DFT results

hexagonal silver copper gallium oxide (AgCuGa2O4) (P-6m2, No. 187) was studied in PBEsol, with HSE06's band energies, where its weighted mobility of electrons equals 67 cm2/V·s and its μ_e ∥ c in a uniaxial crystal equals 260 cm2/V·s.